DFT results

- amorphous InGaZnO₄ quenched at 270 K/ps, In atom (neighbours O at 2.07, 2.12, 2.16 and 2.28 Å; H at 1.92 Å; nearest metal Ga at 3.11 Å; 1.92 Å from the defect) at an O vacancy holding one H (charge +1; as H on metal; the missing O was bonded to 2 In and 2 Zn; nearest metals In at 1.9 Å, In at 2.4 Å, Zn at 2.8 Å, Zn at 2.8 Å and Zn at 3.0 Å): r²SCAN (remark: not checked against measurements; a learned potential made the glass; without the cell's charged background, about 0.2 eV higher per unit of positive charge; with the core hole its sign may differ) In 1s binding energy shift in the initial-state approximation, relative to the In mean in the pristine film 0.61 eV, change in the atom's initial-state In 1s binding energy on introducing the defect 0.58 eV